Task: estimate the RPBE result for the Cu monomer on Co(0001) with a quarter of the first-layer atoms replaced by Sn (remark: the added element's arrangement is assumed).
Answer: minimum adatom–Co distance at the TS of the lowest-barrier hop 2.31 Å, vertical distance above the clean surface's outermost atom at the saddle of the minimum-barrier hop 1.32 Å, Bader charge at the transition state of the lowest-barrier hop 0.02 e and magnitude of the Hirshfeld atomic spin population N↑ − N↓ of the adatom at the easiest hop's saddle point 0.04 μ_B